DFT results

| Compound | Theory | Result |
|---|---|---|
| interface of GaSb with In<sub>0.3125</sub>Ga<sub>0.6875</sub>As<sub>0.75</sub>Sb<sub>0.25</sub>, pseudomorphic on GaSb(001) | HSE06 + spin-orbit coupling | electron barrier from the first layer into the second -0.693 eV; hole barrier from the first layer into the second 0.186 eV; calculated first layer's gap 0.589 eV; calculated second layer's gap 0.0826 eV |
| MgI<sub>2</sub>(0001) on top of GaAs(111)A, fit 2 | r2SCAN+rVV10 | work of separation 0.287 J/m²; shortest distance across 3.43 Å; interface dipole -0.542 eV |
| CaF<sub>2</sub>(110) on top of CuGaSe<sub>2</sub>(110) | r2SCAN+rVV10 | work of separation 0.678 J/m²; shortest distance across 1.90 Å; interface dipole -2.01 eV |
| SnO<sub>2</sub>(100) on top of PdS(101) | r2SCAN+rVV10 | work of separation 0.853 J/m²; shortest distance across 2.07 Å; interface dipole 0.944 eV |